DFT results

InGaAs2 (P-4m2) / evGW@r²SCAN / computed largest energy gap near the Fermi level: 0.670 eV / computed occupied-unoccupied gap: 0.670 eV; vs experiment: Ga0.5In0.5As (alloy): band gap 0.8 eV (polycrystal, 100 K, direct, n = 5e16 to 2.5e18 cm-3, photoconductivity)
La2Ti2SiO9 (C2/m), Bi substituting for Ti (site 1 of 2), 1 in 4 / HSE06 (remark: doubtful: a missing or small moment may come from starting with too little spin, or none) / computed largest energy gap near the Fermi level: 1.840 eV / computed occupied-unoccupied gap: 0.000 eV / total spin magnetic moment of the cell: 0.000 μB / maximum local spin moment: 0.000 μB
In$_{4}$GaAl$_{2}$N$_{7}$ (Cm, No. 8) / HSE06 / computed largest energy gap near the Fermi level: 1.682 eV / computed occupied-unoccupied gap: 1.682 eV
hexagonal gallium(III) sulfide, Sb-on-Ga substitution (site 1 of 2), 1-in-12 replacement / HSE06 / computed largest energy gap near the Fermi level: 2.693 eV / computed occupied-unoccupied gap: 2.693 eV; vs experiment: undoped Ga2S3 (Cc): band gap 3.2 eV
ScOI (scandium oxyiodide), two-dimensional crystal / vdW-DF-cx / computed largest energy gap near the Fermi level: 1.949 eV / computed occupied-unoccupied gap: 1.949 eV
K5CoSeO2 (P4/mmm), Sb-for-Se substitution (Sb_Se), sublattice concentration 1/4 / r²SCAN+rVV10 / computed largest energy gap near the Fermi level: 0.797 eV / computed occupied-unoccupied gap: 0.000 eV
ordered CuAlS$_{1.5}$Se$_{0.5}$ (C2, No. 5), Co-on-Cu substitution, 1-in-8 replacement / HSEsol / computed largest energy gap near the Fermi level: 1.915 eV / computed occupied-unoccupied gap: 1.915 eV / total spin magnetic moment of the cell: 2 μB / maximum local spin moment: 1.857 μB
MgMn$_{2}$P$_{2}$O$_{8}$F$_{2}$ (P-1, No. 2), neutral Mn monovacancy (site 2 of 2), 30 atoms per supercell / GGA-PBEsol / computed largest energy gap near the Fermi level: 0.621 eV / computed occupied-unoccupied gap: 0.000 eV